Calculated properties

Task: estimate the r2SCAN result for Sr2Cu4SnAs3 (P-4m2).
Answer: 400–700 nm absorption cross section per volume of a sphere in water in the small-particle limit 16 μm²/μm³ and 700–1350 nm absorption cross section per volume of a sphere in water in the small-particle limit 8.4 μm²/μm³

Task: estimate the r2SCAN result for MgTi (Cmme).
Answer: 400–700 nm absorption cross section per volume of a sphere in water in the small-particle limit 11 μm²/μm³ and 700–1350 nm absorption cross section per volume of a sphere in water in the small-particle limit 3.6 μm²/μm³